Simulation summary

Bi₂MgLa [P4/nmm] | r2SCAN+rVV10 | ΔH_f: -0.75 eV/atom
Cd2OS [Pna21] | DFT-HSE06 | ΔH_f: -0.88 eV/atom